Computed values

crystal	case	functional	remark	result
solid C18H54AsN3Si6 (SMILES C[Si](C)(C)N([As](N([Si](C)(C)C)[Si](C)(C)C)N([Si](C)(C)C)[Si](C)(C)C)[Si](C)(C)C)	molecular crystal, sp. gr. P21/c, Z_prim = 4, one ordered configuration of the disordered crystal	rev-vdW-DF2	this method missed its lab check on differences between like compounds; this functional's sublimation energies depend on the pseudopotentials	static sublimation energy (no vibrations) 137.0 kJ/mol; sublimation enthalpy at 298 K (estimated as the static energy minus 2RT) 132.1 kJ/mol; energy to separate the crystal into unrelaxed molecules 142.2 kJ/mol; energy change of a free molecule on relaxing from its shape in the crystal -5.2 kJ/mol
sublimation 1/2 Ga2(C5H4N)2(Me)4(s) → GaC7H10N(g) (C5H4N has SMILES [c-]1ccccn1)	molecular crystal, sp. gr. C2/c, Z_prim = 4, one ordered configuration of the disordered crystal	rev-vdW-DF2	this method missed its lab check on differences between like compounds; this functional's sublimation energies depend on the pseudopotentials	static sublimation energy (no vibrations) 164.1 kJ/mol; sublimation enthalpy at 298 K 156.0 kJ/mol
solid Y(C13H28N3)3 (C13H28N3 has SMILES CC(C)N=C([N-]C(C)C)N(C(C)C)C(C)C)	molecular crystal, P21/c symmetry, primitive-cell Z = 4, hypothetical structure with the Ce analogue as template	r²SCAN+rVV10//rev-vdW-DF2	the same calculation in rev-vdW-DF2 missed its lab check on differences between like compounds	static sublimation energy (no vibrations) 188.3 kJ/mol; sublimation enthalpy at 298 K (estimated as the static energy minus 2RT) 183.4 kJ/mol
solid Co(C9H21Si2)2 (C9H21Si2 has SMILES C[Si](C)(C)C=C[CH-][Si](C)(C)C)	P21/c phase, molecular solid, 4 formula units in each primitive cell	rev-vdW-DF2	this method missed its lab check on differences between like compounds; this functional's sublimation energies depend on the pseudopotentials	static sublimation energy (no vibrations) 127.2 kJ/mol; sublimation enthalpy at 298 K (estimated as the static energy minus 2RT) 122.2 kJ/mol; energy to separate the crystal into unrelaxed molecules 131.7 kJ/mol; energy change of a free molecule on relaxing from its shape in the crystal -4.5 kJ/mol
sublimation 1/2 Cu2(C6H6F9O3P)4(O2CCF3)2(s) → CuC14F21H12O8P2(g) (C6H6F9O3P has SMILES FC(F)(F)COP(OCC(F)(F)F)OCC(F)(F)F)	molecular crystal, sp. gr. P21/c, Z_prim = 2, one ordered configuration of the disordered crystal	r²SCAN+rVV10//rev-vdW-DF2	the same calculation in rev-vdW-DF2 missed its lab check on differences between like compounds	static sublimation energy (no vibrations) 212.6 kJ/mol; sublimation enthalpy at 298 K 207.5 kJ/mol
solid FeMn(acac)3(hfac)2	molecular crystal, space group P-1, 2 formula units per primitive cell, an ordered model of a disordered crystal	r²SCAN+rVV10//rev-vdW-DF2	the same calculation in rev-vdW-DF2 missed its lab check on differences between like compounds	static sublimation energy (no vibrations) 191.1 kJ/mol; sublimation enthalpy at 298 K (estimated as the static energy minus 2RT) 186.1 kJ/mol
solid Pb(C12H28NP2Te2)2 (C12H28NP2Te2 has SMILES CC(C)P(=[Te])(N=P([Te-])(C(C)C)C(C)C)C(C)C)	C2/c phase, molecular solid, 4 formula units in each primitive cell	rev-vdW-DF2	this method missed its lab check on differences between like compounds; this functional's sublimation energies depend on the pseudopotentials	static sublimation energy (no vibrations) 233.5 kJ/mol; sublimation enthalpy at 298 K (estimated as the static energy minus 2RT) 228.6 kJ/mol; energy to separate the crystal into unrelaxed molecules 263.7 kJ/mol; energy change of a free molecule on relaxing from its shape in the crystal -30.2 kJ/mol
sublimation Ga2(C7H16NO2)2(Me)4(s) → Ga2(C7H16NO2)2(Me)4(g) (C7H16NO2 has SMILES COCCNCC(C)(C)[O-])	molecular crystal, P-1 symmetry, primitive-cell Z = 2, hypothetical structure with the Al analogue as template	rev-vdW-DF2	this method missed its lab check on differences between like compounds; this functional's sublimation energies depend on the pseudopotentials	static sublimation energy (no vibrations) 149.0 kJ/mol; sublimation enthalpy at 298 K (estimated as the static energy minus 2RT) 144.1 kJ/mol; energy to separate the crystal into unrelaxed molecules 157.0 kJ/mol; energy change of a free molecule on relaxing from its shape in the crystal -8.0 kJ/mol
the sublimation 1/2 Ga2(NHtBu)2(NMe2)4(s) → GaC8H22N3(g)	molecular crystal, space group P21/c, 2 formula units per primitive cell, hypothetical packing copied from the Al analogue	rev-vdW-DF2	this method missed its lab check on differences between like compounds; this functional's sublimation energies depend on the pseudopotentials	static sublimation energy (no vibrations) 162.7 kJ/mol; sublimation enthalpy at 298 K (estimated as the static energy minus 2RT) 157.7 kJ/mol
sublimation 1/4 Tl4(OtBu)4(s) → TlC4H9O(g)	P-43n phase, molecular solid, 8 formula units in each primitive cell	PBE0-D4//rev-vdW-DF2	the same calculation in rev-vdW-DF2 missed its lab check on differences between like compounds	static sublimation energy (no vibrations) 141.2 kJ/mol; sublimation enthalpy at 298 K (estimated as the static energy minus 2RT) 136.2 kJ/mol
solid Fe(C5H4tBu)(P5)	molecular crystal, SG Pnma, 12 f.u./primitive cell	r²SCAN-D4//rev-vdW-DF2	the same calculation in rev-vdW-DF2 missed its lab check on differences between like compounds	static sublimation energy (no vibrations) 103.0 kJ/mol; sublimation enthalpy at 298 K (estimated as the static energy minus 2RT) 98.0 kJ/mol; D4 dispersion part of the static sublimation energy 69.8 kJ/mol
solid Zr(C6H6NO)2(OtBu)2 (C6H6NO has SMILES [O-]Cc1ccccn1)	molecular crystal, P21/c symmetry, primitive-cell Z = 8, hypothetical structure with the Ti analogue as template	r²SCAN-D4//rev-vdW-DF2	the same calculation in rev-vdW-DF2 missed its lab check on differences between like compounds	static sublimation energy (no vibrations) 144.1 kJ/mol; sublimation enthalpy at 298 K (estimated as the static energy minus 2RT) 139.1 kJ/mol; D4 dispersion part of the static sublimation energy 83.9 kJ/mol
solid C4N4S4Si (SMILES S=C=N[Si](N=C=S)(N=C=S)N=C=S)	I41/a phase, molecular solid, 8 formula units in each primitive cell	r²SCAN+rVV10//rev-vdW-DF2	the same calculation in rev-vdW-DF2 missed its lab check on differences between like compounds	static sublimation energy (no vibrations) 113.8 kJ/mol; sublimation enthalpy at 298 K 109.6 kJ/mol
solid Pd(C7H5O2)2 (C7H5O2 has SMILES O=c1cccccc1[O-])	P21/c phase, molecular solid, 4 formula units in each primitive cell	r²SCAN+rVV10//rev-vdW-DF2	the same calculation in rev-vdW-DF2 missed its lab check on differences between like compounds	static sublimation energy (no vibrations) 166.7 kJ/mol; sublimation enthalpy at 298 K 161.9 kJ/mol